Within DFT-LDA, a neutral Sn antisite on the Ge site (SnGe) in SnGe2SiO8 (space group Cmmm) (24-site supercell, all Δμ = 0 relative to the elemental phases) (remark: doubtful: it includes the strain energy of another functional's geometry) is found to have a formation enthalpy of 0.31 eV.

A neutral Hf-site vacancy (VHf) (site 1 of 5) in Hf5ZrC3N3 (space group P3m1) (36-site supercell, all Δμ = 0 relative to the elemental phases) was studied in r2SCAN+SOC (remark: doubtful: it includes the strain energy of another functional's geometry), where its formation enthalpy equals 5.56 eV.